- Hf2Ti6SiGe3 in C2: r2SCAN meta-GGA mean distance between the titanium site and the 15 closest atoms 3.063 Å